According to r2SCAN meta-GGA, Cu6OF11 (P1) has a highest spin moment in any atom-centred sphere of 0.95 μB.
According to r2SCAN meta-GGA, La3Ni7Al2 (R-3m) has a nearest-neighbour Ni–Al distance of 2.42 Å, a distance between nearest nickel atoms of 2.51 Å, a nearest-neighbour La–Ni distance of 3.03 Å and a nearest-neighbour La–Al distance of 3.04 Å.
At the r²SCAN+U level, VP2O7 (P-1) shows a net spin moment of 0.00 μB/atom.
According to r2SCAN meta-GGA, SrAg6In6 (Immm) has a distance between nearest silver atoms of 2.87 Å, a nearest-neighbour Ag–In distance of 2.89 Å, a distance between nearest indium atoms of 2.97 Å and a nearest-neighbour Sr–In distance of 3.40 Å.
At the r2SCAN meta-GGA level, HoCd (Pm-3m) (remark: metallic, and in good metals electrons carry most of the heat) shows a ratio of bulk to shear moduli (K/G) of 2.09, a vl of 3.41 km/s, a speed of sound (transverse waves) of 1.84 km/s, a mean sound speed of 2.06 km/s, a T_Debye of 208 K and a theoretical minimum κL of 0.46 W/(m K).
According to r²SCAN+rVV10, Ba2InSe4 (P-1) has a calculated Eg^dir of 1.37 eV.
At the HSE06 hybrid DFT level, Cd(SH)Cl (Pmn2_1) shows a calculated Eg^dir of 3.03 eV and a calculated Eg^SOC of 2.91 eV.
At the r²SCAN+U level, CoW(PO4)2 (P2_1/m) shows a bulk modulus K of 59 GPa.
At the r2SCAN meta-GGA level, Ta4RuRh5 (P-1) shows a Ta 5d orbital occupancy per atom of 3.8, a centre of gravity of the occupied Ta 5d states with respect to the Fermi energy of -3.22 eV, a Ru 4d orbital occupancy per atom of 7.3, a centre of gravity of the occupied Ru 4d states with respect to the Fermi energy of -2.97 eV, a Rh 4d orbital occupancy per atom of 8.2 and a centre of gravity of the occupied Rh 4d states with respect to the Fermi energy of -3.29 eV.
At the HSE06 hybrid DFT level, Cs2Bi2Al2O7 (P-3m1) shows a calculated band gap of 4.71 eV.
According to r²SCAN shifted to the HSE06 gap, AgCNH2S2 (I-42d) has a lowest photon energy with direct absorption coefficient α_dir ≥ 1 μm⁻¹ of 3.13 eV, a calculated absorption threshold measured from the band-gap energy of 0.17 eV, a lowest photon energy with direct absorption coefficient α_dir ≥ 10 μm⁻¹ of 3.59 eV, a direct optical absorption coefficient α at λ = 589 nm of 0.00 per μm and an ideal solar cell efficiency η (thickness L = 0.5 μm, direct absorption) of 3.2 %.
According to r2SCAN meta-GGA, V6PtAl (Pm-3) has an enthalpy of formation of -0.36 eV per atom.